Calculated properties

r2SCAN+rVV10 predicts that MnCo5Ni2 (I4/mmm) (on the lattice of MnCo5Pt2) has a calculated electronic band gap of 0.00 eV.
r²SCAN predicts that tetragonal MgCu2I4 (I-42m) has a calculated electronic band gap of 2.42 eV.
HSE predicts that trigonal Al2LaYSi2 (P-3m1) has a calculated electronic band gap of 0.00 eV.
mBJ gives PbGe2Te3 (Cm) a calculated electronic band gap of 0.85 eV.
HSE06+D3(BJ) predicts that monoclinic ordered Al0.25Ga0.75Te0.25Se0.5S0.25 (Pm) has a calculated electronic band gap of 1.40 eV.
RS-DDH gives rhombohedral ordered In0.5Al0.5P (R3m) a calculated electronic band gap of 1.96 eV. Experimentally, In0.5Al0.5P (alloy, F-43m) has a smallest direct gap of 2.61 eV (film, 6e+17 carriers per cm³, p-type cladding layer in laser structure, photoreflectance).
PBE0 gives Mn3V2O8 (P-1) a calculated electronic band gap of 2.76 eV.
revTPSS gives trigonal ordered ZnS0.5Te0.5 (P3m1) a calculated electronic band gap of 0.53 eV. In experiments on ZnS0.5Te0.5 (alloy), the band gap is 2.36 eV.
DD-r2SCANH+SOC gives MgCd2WO6 (R3) (+4.5% shear strain between [0001] and [11-20]) a calculated electronic band gap of 4.58 eV.
MGGAC gives trigonal AgCu2Ru3 (P3m1) (on the lattice of Ru3Ir2Ag) a calculated electronic band gap of 0.00 eV.
mBEEF gives cubic Be4Se3O (P-43m) a calculated electronic band gap of 2.38 eV.
GGA-PBEsol gives tetragonal Au2CaGe2 (I4/mmm) (on the lattice of CaPd2Ge2) a calculated electronic band gap of 0.00 eV.
r2SCAN+SOC predicts that orthorhombic In2RhY (Cmcm) (+1.6% biaxial strain in the (100) plane) has a calculated electronic band gap of 0.00 eV.
HSE06+D3 gives trigonal AlSeCl (P3m1) a calculated electronic band gap of 4.63 eV.
HSE gives Pt4Si (I4/m) a calculated electronic band gap of 0.00 eV.
r²SCAN predicts that tetragonal SnAl3Co4 (P4/mmm) has a calculated electronic band gap of 0.00 eV.